Calculated properties

SiHCl3 on a (2×1)-O overlayer at threefold hollows on W(110), θ_O = 1/2 ML (intact molecule, surface coverage 0.88 nm^-2) was studied in rev-vdW-DF2 (remark: not checked against measurements; at best metastable, as a reacted form is lower in r2SCAN+rVV10), where its E_ads (negative for stable adsorption) equals -0.42 eV.

Within r2SCAN on HSE06 geometries, N_i in m-ZrO2 (charge 0, spin 1/2, about C1 symmetry, nucleus: O with 3 Zr at 2.05 to 2.17 Å, 2.52 Å from the atom with the most spin) (remark: this charge is never the stable one) is found to have a ¹⁷O C_Q of -0.72 MHz and a net spin within the atom's Voronoi cell of 0.051 electrons.

C on O's site in α-quartz SiO2 [P3221] (net spin 1 μB at charge -1 and 0 μB at charge -2) was studied in r²SCAN (remark: one vibration describes it poorly; such values missed their lab check), where its electron–phonon coupling strength (Huang–Rhys factor) in charge state -1, from the geometry of charge state -2 equals 19, its accepting-mode phonon energy ħΩ for charge state -1, along the -1/-2 configuration coordinate equals 76 meV, its electron–phonon coupling strength (Huang–Rhys factor) in charge state -2, from the geometry of charge state -1 equals 34, its accepting-mode phonon energy ħΩ for charge state -2, along the -1/-2 configuration coordinate equals 62 meV and its emission linewidth at 0 K for hole capture by the -2 charge state equals 0.52 eV.

Within B3LYP-D4/C-PCM, the intermediate minimum along the reaction coordinate for In–N scission by HF in the water-solvated InN model cluster In(OH)2(H2O)-NHIn(OH)2(H2O) (3 further explicit waters, etchant at 1 mol/L, a path on which the metal first binds the new group; at this point: with the bond whole and a new group other than water on the metal) is found to have an In–N distance to the leaving group of 2.205 Å, an indium–fluorine distance in the new bond of 2.096 Å and a ∠(new bond, bond to LG) of 91 deg.

Within r²SCAN, an In atom (bonded to 5 O; 2.52 Å from the defect) at an O vacancy holding two H (charge 0; as two H on metals; the missing O was bonded to 1 In and 3 Zn; nearest metals Zn at 1.9 Å, In at 2.0 Å, Zn at 2.1 Å, Zn at 2.9 Å and Zn at 3.1 Å) in low-density amorphous structure of InGaZnO4 at 4.75 grams per cubic centimetre (remark: not checked against measurements; a learned potential made the glass; with the core hole its sign may differ) is found to have an initial-state In 1s core-level binding energy shift relative to the In average in the defect-free film of 0.16 eV and a change in the atom's initial-state In 1s binding energy on introducing the defect of 0.00 eV.

Within r2SCAN (VASP), interstitial He at the (110) antiphase boundary in GaAs [F-43m, #216] (after in-plane rigid-body translation from the ideal configuration, in the 0 charge state) (remark: not checked against measurements) is found to have a defect–fault interaction energy at the energetically preferred fault site, negative if attractive of 0.009 eV and an E_seg at the most stable site near the fault, negative for binding of -0.019 eV.

Within scalar-relativistic MP2, a neutral Ar atom interacting with a neutral Sr atom in vacuum (lowest state found, head-on (180° c.m. scattering), c.m. energies) (remark: not checked against measurements) is found to have a minimum internuclear distance at a collision energy of 1 eV of 2.496 Å, a minimum internuclear distance at a collision energy of 3 eV of 2.144 Å, a minimum internuclear distance at a collision energy of 10 eV of 1.788 Å, a minimum internuclear distance at a collision energy of 30 eV of 1.454 Å, a minimum internuclear distance at a collision energy of 300 eV of 0.809 Å and a minimum internuclear distance at a collision energy of 1000 eV of 0.544 Å.

N_i in c-BP was studied in r2SCAN with HSE06 band edges (remark: a lower state may be missing), where its maximum stable charge state, q_max equals 1 e and its lowest stable charge state equals -1 e.

SiHN(C(CH3)(NCH3))(CH3) adsorbed on Sc/Si-terminated ScSi(010) (axes c < a < b) was studied in rev-vdW-DF2 (remark: the program warned about an electronic state), where its net atoms-in-molecules (AIM) charge of the adsorbate equals -0.99 e, its adsorption-induced work function change at a coverage of one adsorbate per 1.16 nm² equals -0.42 eV and its upper end of the adsorbate's harmonic vibrational spectrum equals 3077 1/cm.

the gas-phase ion-pair formation e⁻ + SnMe3(GeH3) → SnMe2(GeH3)⁺ + CH3⁻ + e⁻ was studied in PBE0-D3(BJ)//ωB97X-D3(BJ) (remark: not checked against measurements), where its E_th (thermochemical, 0 K) equals 9.30 eV.

Os on Si's site in beta-Si3N4 [P63/m] (in its lowest form at each charge) was studied in HSE06 (remark: not checked against measurements), where its ΔE_f (q = 0) at a hydrostatic volume change ΔV/V_0 = -1.5% equals 159 meV, its ΔE_f (q = 0) at a hydrostatic volume change ΔV/V_0 = +1.5% equals -160 meV, its ΔE_form (-2% biaxial strain, (001) plane, q = 0) equals 195 meV, its ΔE_form (+2% biaxial strain, (001) plane, q = 0) equals -262 meV, its change in defect formation energy at -1% strain under uniaxial stress along [100] for charge state 0, most favorable orientation equals -25 meV and its change in defect formation energy at +1% strain under uniaxial stress along [100] for charge state 0, most favorable orientation equals -105 meV.

O_i point defect near the interface of a-HfO2 on a-InGaZn4O7 (in amorphous HfO2, 4.3 Å away from interface 1, relaxed coordination 2 × Hf + 1 × O in charge state +2 and 3 × Hf in charge state -2) was studied in HSE06 (remark: one site in one model; one charge is only metastable; the glass itself may hold the carrier; not converged with the cell's size; this method missed its lab check; includes rebonding), where its total mass-weighted displacement, 0/-1 equals 20.6 amu^½ Å.

the third transition state in the aqueous cleavage of the Si-O bond of SiF3-OSi(CH3)3 (a cluster model of a silylated oxide or low-k film) by acid hydrolysis with H3O⁺ (3 further explicit waters, etchant at 1 mol/L, associative path; at this point: H transfer) was studied in B3LYP-D4/C-PCM, where its Si–O distance to the leaving group equals 1.700 Å and its magnitude of the imaginary vibrational frequency equals 393 1/cm.

Within transition-state theory on r2SCAN+rVV10, the reaction aniline → NHPh* + H* (dissociative adsorption) on clean copper (111) surface (surface supercell of 0.88 nm²) (remark: this method missed its lab check on barriers) is found to have a log₁₀ of the rate of crossing the barrier from the gas, per free site, in s⁻¹, at p = 1 Torr and T = 200 °C of 1.5, a log₁₀ of the rate of crossing the barrier from the gas, per free site, in s⁻¹, at p = 1 Torr and T = 300 °C of 1.3, a log₁₀ of the rate of crossing the barrier from the gas, per free site, in s⁻¹, at p = 1 Torr and T = 400 °C of 1.2, a log10 of the rate constant in s⁻¹ from the adsorbed state at 100 °C of -0.8, a log10 of the rate constant in s⁻¹ from the adsorbed state at 200 °C of 2.1 and a log10 of the rate constant in s⁻¹ from the adsorbed state at 300 °C of 3.9.

Within r2SCAN+rVV10 with PBEsol's Born charges and ε∞, La/N co-doped SrTiO3 perovskite (1 La replacing Sr and 1 N replacing O per 8 f.u.) (lowest-energy config. found, stress = 0, SG P1, pseudocubic a ≤ b ≤ c, single domain, 0 K, const. strain) (remark: this method missed its lab check; a very soft mode makes the permittivity uncertain along one axis; functionals disagree on whether it's polar; the cell is polar, so this may be a frozen ferroelectric's response; omits the quantum motion that keeps real SrTiO3 non-polar) is found to have a lowest principal static dielectric constant of 266, a middle eigenvalue of ε_static of 310 and a static relative permittivity ε_r (maximum principal value) of 463.

Within r2SCAN on r2SCAN+rVV10 geometries, a C atom (in C6H16N, which has no bond to the surface; bonded to 3 H and C; one of 3 alike) of reacted NEt3 (turned into C6H16N (with H from the slab, with no bond to the surface)) on H-covered Ru(0001) (θ = 1 ML, fcc sites) (surface coverage 0.99 nm⁻²) (remark: other products may be lower; the hole is probably overscreened in this small cell; a charge-transfer final state, so the main line may lie higher) is found to have a net Bader charge of the core-ionized carbon atom, core-hole charge included of -1.16 e and a gain in QTAIM electron population of the adsorbate due to the core hole (exaggerates the charge transfer) of 0.47.

Within r2SCAN+rVV10, Si-substituted wurtzite Al0.75Sc0.25N (cation-site fraction 6.25%) with compensating cation vacancies (cation-site fraction 2.08%) (stress-free, Al32Sc12Si3N48 SQS supercell, one configuration) is found to have a mean Z*_⊥(Al), perpendicular to c of 2.62 e, a mean Born dynamical charge of Al along [0001] or [001] (c axis) of 2.73 e, a mean Z*_⊥(Sc), perpendicular to c of 3.00 e, a mean Born dynamical charge of Sc along [0001] or [001] (c axis) of 3.29 e, a mean Z*_⊥(Si), perpendicular to c of 3.20 e and a mean Born dynamical charge of Si along [0001] or [001] (c axis) of 3.39 e.

Within PBE0-D3(BJ), the gas-phase reaction SiCl3(SH) → SiCl3 + SH (remark: not checked against measurements) is found to have a bond dissociation enthalpy at 298 K of 363.6 kJ mol⁻¹ and an entropy change of the reaction at 298 K and 1 bar of 150 J/(mol K).

I atom adsorbed on the Rh(111) surface was studied in rev-vdW-DF2 (remark: this method missed its lab check), where its adsorption energy (negative values indicate binding) equals -3.40 eV and its E_f (vs. HI(g), H2(g)) equals -2.27 eV.

Within B3LYP-D4/C-PCM, Sn–N bond breaking by OH⁻(aq) in the Sn(OH)3-NHSn(OH)3 cluster model of an oxidized Sn nitride surface (microsolvated by 3 additional H2O, c(etchant) = 1 mol/L, bond hydrolysis) (remark: this method missed its lab check; the metal has fewer neighbors than in many solids, so may react far more easily than its film; the metal may hold too few waters; ωB97M-V's barriers on metals are below measured ones; forms with a further bridge, which can be much lower, were left out) is found to have a Gibbs free energy at 25 °C of the upper point relative to the lower point (points taken from the ωB97M-V barrier) of 53.6 kJ mol⁻¹.

charge-compensated Er-doped tetragonal ZrO2 (P42/nmc) with Er on 6.25% of cation sites and vacancies on 1.56% of O sites (coherent with the (111) plane of the polar phase at -2% biaxial strain, in its own most stable orientation, one SQS supercell (Zr30Er2O63)) was studied in r2SCAN+rVV10 (remark: not checked against measurements), where its shortest lattice parameter of the pseudocubic cell equals 5.076 Å, its intermediate-length cell edge in the pseudocubic setting equals 5.086 Å and its length of the longest pseudocubic cell edge equals 5.191 Å.

Within r2SCAN ΔSCF, C_B in BN [F-43m, #216] (charge +1, atom: B with 4 N at 1.55 to 1.60 Å, 2.6 Å from the defect) (remark: such values missed their lab check, which had only other elements) is found to have a B 1s binding energy shift with respect to the pristine bulk of 0.80 eV, a B 1s initial-state CLS vs. defect-free bulk of 0.80 eV and a final-state term of the B 1s CLS (referenced to the defect-free bulk) of 0.00 eV.

Within HSE06-D3//r2SCAN+rVV10, BF3/fluorinated α-Al2O3(0001) (15.3 bridging F nm⁻²) (intact molecule, surface coverage 0.73 nm^-2) (remark: not checked against measurements) is found to have an E_ads (negative for stable adsorption) of -0.20 eV.

Within r2SCAN+rVV10 + harmonic transition-state theory on rescaled r2SCAN geometries and vibrations, B migration by the interstitial mechanism in TiAl [P4/mmm] (in the fastest direction, along [001], under 1 bar each of B2H6 and H2, as if the solution stayed dilute and no compound formed) (remark: not checked against measurements; run without spin, though r2SCAN would give the crystal moments; beyond the dilute limit, so only a formal value) is found to have a log₁₀ of the permeability Φ (atoms m⁻¹ s⁻¹) at 100 °C of -1.0, a log₁₀ of the permeability Φ (atoms m⁻¹ s⁻¹) at 400 °C of 12.1 and a log₁₀ of the permeability Φ (atoms m⁻¹ s⁻¹) at 800 °C of 18.3.